Computed values

According to PET-OMat-S (machine-learned potential), rhombohedral Li$_{3}$Fe$_{3}$PdO$_{8}$ (space group R-3m, no. 166) has a lowest optical phonon at the zone centre (negative if imaginary) of 111.2 cm⁻¹.
According to PET-MAD-S 1.6 (machine-learned potential), cubic LiCuIn$_{2}$ (space group F-43m, no. 216) has a volume of 18.3 Å³/atom.